Within r2SCAN+rVV10, Ba$_5$SnCl$_5$ (C2/m) is found to have an electronic density of states at the Fermi level N(E$_F$) of 0.29 per eV per atom.